DFT results

TiB2 (P6/mmm), dissolved Mg, rich limits set by the pure elements or spontaneous vacancies, ignoring other compounds | PBEsol on r2SCAN geometries (remark: not checked against measurements; may not be converged with the cell's size; this route is in doubt) | equilibrium activation energy of diffusion as an interstitial, from its most stable site (Ti-rich) 9.03 eV | equilibrium activation energy of diffusion as an interstitial, from its most stable site (B-rich) 12.42 eV
ditantalum carbide (Ta2C) (P-3m1), Mg dissolved, element-rich limits at μ_i = μ_i(pure element) or where a vacancy formation energy reaches zero, other compounds neglected | PBEsol on r2SCAN geometries (remark: not checked against measurements) | equilibrium activation energy of diffusion as an interstitial, from its most stable site (Ta-rich) 7.63 eV | equilibrium activation energy of diffusion as an interstitial, from its most stable site (C-rich) 8.63 eV
zirconium monocarbide (ZrC) (Fm-3m), Re dissolved, element-rich limits at μ_i = μ_i(pure element) or where a vacancy formation energy reaches zero, other compounds neglected | r2SCAN (remark: not checked against measurements) | equilibrium activation energy of diffusion as an interstitial, from its most stable site (Zr-rich) 6.95 eV | equilibrium activation energy of diffusion as an interstitial, from its most stable site (C-rich) 8.09 eV
niobium mononitride (NbN) (P-6m2), Rh dissolved, element-rich limits at μ_i = μ_i(pure element) or where a vacancy formation energy reaches zero, other compounds neglected | PBEsol on r2SCAN geometries (remark: not checked against measurements) | equilibrium activation energy of diffusion as an interstitial, from its most stable site (Nb-rich) 8.52 eV | equilibrium activation energy of diffusion as an interstitial, from its most stable site (N-rich) 11.18 eV
hafnium metal (Hf) (P6_3/mmc), Rh dissolved | RPBE on r2SCAN geometries (remark: the same calculation in r2SCAN missed its lab check) | equilibrium activation energy of diffusion as an interstitial, from its most stable site 1.80 eV
hafnium monocarbide (HfC) (Fm-3m), Re dissolved, element-rich limits at μ_i = μ_i(pure element) or where a vacancy formation energy reaches zero, other compounds neglected | optB86b-vdW on r2SCAN geometries (remark: not checked against measurements) | equilibrium activation energy of diffusion as an interstitial, from its most stable site (Hf-rich) 8.10 eV | equilibrium activation energy of diffusion as an interstitial, from its most stable site (C-rich) 9.52 eV
tantalum mononitride (TaN) (P-6m2), Mn dissolved, element-rich limits at μ_i = μ_i(pure element) or where a vacancy formation energy reaches zero, other compounds neglected | optB86b-vdW on r2SCAN geometries (remark: not checked against measurements) | equilibrium activation energy of diffusion as an interstitial, from its most stable site (Ta-rich) 8.83 eV | equilibrium activation energy of diffusion as an interstitial, from its most stable site (N-rich) 11.50 eV
tantalum heminitride (Ta2N) (P-31m), Na dissolved, element-rich limits at μ_i = μ_i(pure element) or where a vacancy formation energy reaches zero, other compounds neglected | RPBE on r2SCAN geometries (remark: not checked against measurements) | equilibrium activation energy of diffusion as an interstitial, from its most stable site (Ta-rich) 7.01 eV | equilibrium activation energy of diffusion as an interstitial, from its most stable site (N-rich) 8.19 eV
titanium monosilicide (TiSi) (Pnma), Sn dissolved, element-rich limits at μ_i = μ_i(pure element) or where a vacancy formation energy reaches zero, other compounds neglected | PBEsol on r2SCAN geometries (remark: not checked against measurements) | equilibrium activation energy of diffusion as an interstitial, from its most stable site (Ti-rich) 7.48 eV | equilibrium activation energy of diffusion as an interstitial, from its most stable site (Si-rich) 5.77 eV
niobium metal (Nb) (Im-3m), Li dissolved | PBEsol on r2SCAN geometries (remark: the same calculation in r2SCAN missed its lab check; this route is in doubt) | equilibrium activation energy of diffusion as an interstitial, from its most stable site 2.22 eV
titanium disilicide (TiSi2) (Cmcm), Ga dissolved, element-rich limits at μ_i = μ_i(pure element) or where a vacancy formation energy reaches zero, other compounds neglected | optB86b-vdW on r2SCAN geometries (remark: not checked against measurements) | equilibrium activation energy of diffusion as an interstitial, from its most stable site (Ti-rich) 6.13 eV | equilibrium activation energy of diffusion as an interstitial, from its most stable site (Si-rich) 5.28 eV
MoP (P-6m2), dissolved Cr, rich limits set by the pure elements or spontaneous vacancies, ignoring other compounds | RPBE on r2SCAN geometries (remark: not checked against measurements) | equilibrium activation energy of diffusion as an interstitial, from its most stable site (Mo-rich) 5.07 eV | equilibrium activation energy of diffusion as an interstitial, from its most stable site (P-rich) 6.32 eV
Mo3Si (Pm-3n), dissolved Cd, rich limits set by the pure elements or spontaneous vacancies, ignoring other compounds | optB86b-vdW on r2SCAN geometries (remark: not checked against measurements; this route is in doubt) | equilibrium activation energy of diffusion as an interstitial, from its most stable site (Mo-rich) 8.57 eV | equilibrium activation energy of diffusion as an interstitial, from its most stable site (Si-rich) 7.35 eV
dinickel silicide (Ni2Si) (Pnma), Ir dissolved, element-rich limits at μ_i = μ_i(pure element) or where a vacancy formation energy reaches zero, other compounds neglected | optB86b-vdW on r2SCAN geometries (remark: not checked against measurements; the whole cell distorts, so it may depend on the cell's size; this route is in doubt) | equilibrium activation energy of diffusion as an interstitial, from its most stable site (Ni-rich) 4.51 eV | equilibrium activation energy of diffusion as an interstitial, from its most stable site (Si-rich) 5.31 eV
hafnium diboride (HfB2) (P6/mmm), Cr dissolved, element-rich limits at μ_i = μ_i(pure element) or where a vacancy formation energy reaches zero, other compounds neglected | RPBE on r2SCAN geometries (remark: not checked against measurements; may not be converged with the cell's size; this route is in doubt) | equilibrium activation energy of diffusion as an interstitial, from its most stable site (Hf-rich) 8.31 eV | equilibrium activation energy of diffusion as an interstitial, from its most stable site (B-rich) 11.24 eV
niobium disilicide (NbSi2) (P6_222), V dissolved, element-rich limits at μ_i = μ_i(pure element) or where a vacancy formation energy reaches zero, other compounds neglected | r2SCAN (remark: not checked against measurements) | equilibrium activation energy of diffusion as an interstitial, from its most stable site (Nb-rich) 3.89 eV | equilibrium activation energy of diffusion as an interstitial, from its most stable site (Si-rich) 5.50 eV